First-principles data

r²SCAN run on Be2ZnN2 (P-3m1, no. 164) finished: net magnetic moment = 0.00 μB/atom
r²SCAN+rVV10 run on PbBrF (Pnma) finished: highest vibration at Γ, without the longitudinal shift = 285 cm⁻¹, strongest Raman line between 120 and 400 cm⁻¹ = 195 cm⁻¹, scattering efficiency of the strongest Raman line between 120 and 400 cm⁻¹ = 82.9 10⁻⁹ per cm and steradian, scattering efficiency of all the Raman lines between 120 and 400 cm⁻¹, longitudinal ones aside = 141.1 10⁻⁹ per cm and steradian, share of the strongest Raman line between 120 and 400 cm⁻¹ in the spectrum's area = 5 %
r²SCAN run on Nb4MoSb4 (I4/m) finished: volume = 21.2 Å³/atom
r²SCAN run on Ga3Ca4Si5 (P-6m2, no. 187) finished: theoretical band gap = 0.00 eV
r²SCAN run on TiTc (Pm-3m) finished: phonon-limited resistivity at 300 K = 8.1 μΩ cm
HSE06 run on layered perovskite TiYNaO4 (P-421m, no. 113) finished: theoretical band gap = 4.26 eV
r²SCAN+rVV10 run on CsHBr2 (I4/mcm) finished: density = 3.66 g/cm³, energy above competing phases = -5 meV/atom, cohesive energy = 2.71 eV/atom
phonons alone in r²SCAN, at 300 K run on BeV3N (Cmcm, no. 63) finished: mean free path of electrons at 300 K in r2SCAN = 3.9 nm